How well do first-principles methods describe Ta2N (P-3m1)?

Lattice constant c: calculated: DFT-PBE 4.881 Å; DFT-PBEsol 4.821 Å | expt.: 4.918 Å (Mo2C type, pseudohexagonal)
Lattice constant a: calculated: DFT-PBEsol 3.079 Å; DFT-PBE 3.104 Å | expt.: 3.048 Å (Mo2C type, pseudohexagonal)